Simulation summary

Y2ScGaN4 (space group C2/m); PET-OMat-S+D3(BJ) (machine-learned potential); compression modulus 175 GPa